First-principles data

monoclinic AgZnInTe3 in Cm by r2SCAN+rVV10 => density 5.87 g/cm³, energy above competing phases 14 meV/atom, cohesive energy 2.86 eV/atom
trigonal Ba2Pt3 in P-3m1, spin-orbit: if heavy by Ziman's formula (on r2SCAN's electron-phonon coupling, with PBEsol's spin-orbit correction) => rise of the phonon-limited resistivity with temperature at 300 K 0.342 % per K
dimorphite (As4S3) by r2SCAN+rVV10 => bulk modulus 12 GPa [expt.: bulk modulus 17 GPa (dimorphite, isothermal, static compression)]
orthorhombic TaCuGe in Pnma by r2SCAN => density 12.05 g/cm³, energy above competing phases 35 meV/atom, cohesive energy 5.45 eV/atom, states at Fermi level 0.07 per eV per atom
rhombohedral La2Fe2Co15 in R-3m by r2SCAN => largest atomic moment 2.94 μB, magnetisation 1.41 T, size of the spin polarisation at Fermi level 58 %, lead of parallel spins over the best other order 118 meV per magnetic atom
monoclinic CsAsTe2 in P2_1/c by r2SCAN+rVV10 => calculated least direct gap 0.81 eV
monoclinic Nb4Ru in C2/m by r2SCAN => spin polarisation of the current, negative for the minority spin 0.00 %, lowest plasma frequency of any direction 5.33 eV, highest plasma frequency of any direction 6.37 eV, resistivity times mean free path 8.7 10⁻¹⁶ Ω m², resistivity times mean free path, along the best axis 7.3 10⁻¹⁶ Ω m², resistivity times mean free path, along the worst axis 10.5 10⁻¹⁶ Ω m²
rhombohedral CsPd2O3 in R-3m by HSE06 => calculated band gap 1.92 eV
orthorhombic In2AlN3 in Cmc2_1 by r2SCAN => hydrostatic piezoelectric coefficient 0.8 pC/N, least principal strain coefficient in a field along the polar axis -3.4 pC/N, largest piezoelectric shear coefficient 9.5 pC/N, largest coupling of a shear thickness vibration 7.0 %
Cu2Ta2O7 in P-1 by r2SCAN+U => density 6.94 g/cm³, energy above competing phases 93 meV/atom
tetragonal CsGdS4 in P4/nbm, temperature: 300 by Boltzmann equation in the hybrid HSE06 (remark: without scattering by spins) => mean lattice thermal conductivity at 300 K by the Boltzmann equation in HSE06 2.62 W/(m K), lattice thermal conductivity in its worst direction at 300 K by the Boltzmann equation in HSE06 1.30 W/(m K), ratio of the best direction's lattice thermal conductivity to the worst's at 300 K by the Boltzmann equation in HSE06 2.52
tetragonal SrCaW2O8 in I-4 by r2SCAN => density 6.23 g/cm³, energy above competing phases 8 meV/atom, cohesive energy 6.42 eV/atom
trigonal HfTaN(01-11) in P3m1 by PBEsol => surface energy 2.21 J/m2
TaV2C in Cmcm by r2SCAN => bulk modulus 222 GPa
monoclinic Na3Mg2SbO6(10-1) in C2/m by r2SCAN+rVV10 => surface energy 1.11 J/m2
β-Li3VO4(110) by r2SCAN => surface energy 0.54 J/m2